First-principles data

Within r2SCAN, a neutral Sc monovacancy (site 1 of 2) in In3 N7 Sc4 (space group Immm) (28-atom cell, from the pure elements) is found to have an E_f of 10.0 eV.

Within r2SCAN+D3(BJ)-ATM, a neutral Te interstitial in TeSe2 (space group C2) (24-atom cell, Te-rich) is found to have an E_f of 1.7 eV.

Within r2SCAN, a neutral Pt-on-Ir antisite in Ir1 Pt1 Si2 Y1 (space group P4/nmm) (40-atom cell, from the pure elements) is found to have an E_f of 0.2 eV.

A neutral Zn monovacancy in Al1 Ca6 Zn1 (space group C2/m) (32-atom cell, from the pure elements) was studied in PET-OMAD-S (machine-learned potential), where its E_f equals 0.7 eV.

A neutral Mg-on-Ga antisite in InGaMgO4 (space group R3m) (28-atom cell, from the pure elements) was studied in PBEsol, where its E_f equals 0.4 eV.

A neutral O monovacancy (next to 2 Sc) in Ba3 O9 Sc2 W1 (space group P-3m1) (30-atom cell, from the pure elements) was studied in LDA (remark: doubtful: it includes the strain energy of another functional's geometry), where its E_f equals 6.5 eV.

Within vdW-DF-C09, a neutral Pd monovacancy (site 5 of 7) in Bi1 Pd14 Pt1 (space group Amm2) (32-atom cell, from the pure elements) (remark: doubtful: it includes the strain energy of another functional's geometry) is found to have an E_f of 1.8 eV.

A neutral Si interstitial in FeB-type HfSi (space group Pnma) (32-atom cell, Si-rich) was studied in optB88-vdW (remark: doubtful: it includes the strain energy of another functional's geometry), where its E_f equals 5.0 eV.

Within AM05, a neutral Ga monovacancy in Ga1 O4 Ta1 (space group Pnc2) (24-atom cell, from the pure elements) (remark: doubtful: it includes the strain energy of another functional's geometry) is found to have an E_f of 9.2 eV.

A neutral Ca-on-Y antisite in Ca1 N1 Sn1 Y2 (space group P4/mmm) (30-atom cell, from the pure elements) was studied in HSE06 (remark: doubtful: it includes the strain energy of another functional's geometry), where its E_f equals 0.1 eV.

A neutral O monovacancy (2-fold site) in Ca1 H4 O4 P2 (space group C2/c) (44-atom cell, from the pure elements) was studied in r2SCAN+D3(BJ), where its E_f equals 4.3 eV.

Within LDA, a neutral In monovacancy (site 3 of 8) in As1 In8 P3 Sb4 (space group Pm) (32-atom cell, from the pure elements) (remark: doubtful: it includes the strain energy of another functional's geometry) is found to have an E_f of 3.0 eV.

Neutral O at an interstitial site in Al1 Ga1 N2 Ti4 (space group P-6m2) (32-atom cell, from the pure elements) was studied in PBEsol, where its E_f equals -3.2 eV.

Within rMS-RPBEl, a neutral Pt monovacancy (site 2 of 3) in Al3 Ga1 Pt4 Sr2 (space group P-4m2) (30-atom cell, from the pure elements) (remark: doubtful: it includes the strain energy of another functional's geometry) is found to have an E_f of 1.9 eV.

A neutral Sn monovacancy in Cu1 Sn1 Ti2 (space group P4/mmm) (32-atom cell, from the pure elements) was studied in MACE-MPA-0 (machine-learned potential), where its E_f equals 2.9 eV.

A neutral Mo vacancy (site 2 of 3) in NbMo3Se6Te2 (space group P3m1) (36-atom cell, from the pure elements) was studied in vdW-DF-cx (remark: doubtful: it includes the strain energy of another functional's geometry), where its E_f equals 3.7 eV.

A neutral Bi-on-Li antisite (site 1 of 2) in NaLi2BiBr6 (space group R3) (40-atom cell, from the pure elements) was studied in r2SCAN, where its E_f equals 4.1 eV.

Within r2SCAN+rVV10, a neutral Ni-on-Al antisite (13-fold site) in Al4 Ni1 (space group I4/mmm) (45-atom cell, Al-rich) (remark: doubtful) is found to have an E_f of 1.0 eV.

Within r2SCAN+SOC, a neutral Ta monovacancy in N4 Ta1 Zr4 (space group I4/m) (36-atom cell, from the pure elements) (remark: doubtful: it includes the strain energy of another functional's geometry) is found to have an E_f of 2.4 eV.

Within HSE06, a neutral Sc monovacancy (site 2 of 2) in Hf3 N8 Sc4 Zr1 (space group R-3m) (32-atom cell, from the pure elements) (remark: doubtful: it includes the strain energy of another functional's geometry) is found to have an E_f of 3.8 eV.

Within r2SCAN, a neutral Mg vacancy (next to 7 Cu, 1 Ir and 6 Mg) in Mg3IrCu2 (space group P-3m1) (48-atom cell, from the pure elements) is found to have an E_f of 1.2 eV.

A neutral Pd monovacancy in Hf1 Pd1 Rh1 Sn1 (space group F-43m) (32-atom cell, from the pure elements) was studied in SevenNet-l3i5 (machine-learned potential), where its E_f equals 0.8 eV.

Within PBEsol, a neutral Sn-on-Ge antisite in Ge2 N4 Sn1 (space group I-42d) (28-atom cell, from the pure elements) is found to have an E_f of 0.9 eV.

Within LDA, a neutral vanadium-on-P antisite (9-fold site) in Ni1 P1 V1 (space group P-62m) (27-atom cell, from the pure elements) (remark: doubtful: it includes the strain energy of another functional's geometry) is found to have an E_f of 3.4 eV.